Simulation summary

hexagonal tungsten niobium carbide (W3NbC4) (#187) by DFT-PBEsol → atomic volume 10.5 Å³/atom